bare Co(0001), surface Co atom (bonded to 9 Co, and to O of the adsorbate; 0.1 Å above the adsorbate-free surface's top heavy atom; one of 2 alike) beside the adsorbed product of the step OMe* → O* + CH3* (earlier: OMe is adsorbed alone), coverage 1.19 per nm²; PBEsol ΔSCF on r²SCAN+rVV10 geometries (remark: its calibration, in a metal, may not carry over; the product may have lower forms; about the mean of a spin-split line); core-level Co 2p3/2 binding energy (from the Fermi level, calibrated to one measured line): 778.39 eV